Calculated properties

Formula & System & Functional & Remark & Defect-induced initial-state Zn 2p core-level shift for one atom 2.9 Å from the defect center [eV] & Defect-induced initial-state O 1s core-level shift for one atom 2.9 Å from the defect center [eV] & Defect-induced initial-state Zn 2p core-level shift for one atom 3.0 Å from the defect center [eV] & Defect-induced initial-state O 1s core-level shift for one atom 3.0 Å from the defect center [eV] & Defect-induced initial-state O 1s core-level shift for one atom 3.3 Å from the defect center [eV] & Defect-induced initial-state Ga 2p core-level shift for one atom 3.3 Å from the defect center [eV] \\
\hline
bilayer of a-Al$_2$O$_3$ on top of a-InGaZn$_4$O$_7$ & O vacancy with added N (charge +4; spin moment 1 μB; 1.7 Å into the amorphous InGaZn4O7 from the interface; nearest its centre are N at 0.0 Å, O at 1.3 Å and O at 1.3 Å) in a stack & PBEsol on HSE06 geometries & atoms' shifts narrowly missed their lab check; one small model of the interface; includes a wider rearrangement of the stack; atoms move off their sites & 0.74 & 0.78 & 1.12 & 0.61 & 0.65 & 0.58 \\